Computed values

a Σ11(113) grain boundary in Cu with C in hole 1 and C in hole 3, in a 3-fold cell was studied in DFT-r2SCAN, where its GB segregation energy E$_{seg}$ per defect equals -0.68 eV, its grain boundary energy (GBE) equals -0.329 J/m^2, its excess free volume equals 0.560 angstrom and its GB resistance-area product (RA) equals 0.6379 fΩ m². a Cu Σ13(134) GB with S substituted for Cu at the open site was studied in PET-MAD (a learned potential), where its GB segregation energy E$_{seg}$ per defect equals -0.474 eV, its grain boundary energy (GBE) equals 0.68 J/m^2 and its excess free volume equals 0.741 angstrom.